Task: estimate the HSE06 on r2SCAN geometries result for a Ga atom (bonded to 4 O and 1 H; to 4 O without the defect; 2.03 Å from the defect) at interstitial H (charge -1; as H on metal; nearest metals Ga at 1.6 Å, Ga at 2.0 Å, In at 2.6 Å, Zn at 3.5 Å and Zn at 3.5 Å) in a-InGaZnO₄ (cooling rate 270 K/ps) (remark: such values missed their lab check; a learned potential made the glass; usually not the lowest form at this charge).
Answer: ⁷¹Ga quadrupolar coupling constant C_Q -35.6 MHz